First-principles data

1. antimony(III) telluride, lattice Te atom given an initial recoil energy, tetradymite structure, recoil atom with 3 Sb bonds, 140-atom supercell at 0 K, r2SCAN+rVV10 equilibrium lattice, kicked along [-0.48 1 -0.52 -0.01], 46° off the nearest bond, line of flight 0.2 Å from the Te atom 4.3 Å ahead: r2SCAN molecular dynamics greatest distance of the primary recoil atom from its original site for an initial kinetic energy of 6.91 eV 2.55 Å, greatest distance of the primary recoil atom from its original site for an initial kinetic energy of 8.29 eV 3.27 Å, greatest distance of the primary recoil atom from its original site for an initial kinetic energy of 9.95 eV 3.73 Å, greatest distance of the primary recoil atom from its original site for an initial kinetic energy of 11.9 eV 4.05 Å, greatest distance of the primary recoil atom from its original site for an initial kinetic energy of 13.1 eV 4.22 Å, greatest distance of the primary recoil atom from its original site for an initial kinetic energy of 14.3 eV 4.38 Å
2. boron nitride (F4̄3m), lattice B atom given an initial recoil energy, 184-atom simulation box at 0 K, 4 bonded N neighbours, impulse along [0.34 0.92 -1] at 49° to the direction towards one of them, B atom 2.5 Å forward along the recoil axis and 0.6 Å off it: r2SCAN molecular dynamics greatest distance of the primary recoil atom from its original site for an initial kinetic energy of 67.5 eV 3.87 Å, greatest distance of the primary recoil atom from its original site for an initial kinetic energy of 74 eV 3.93 Å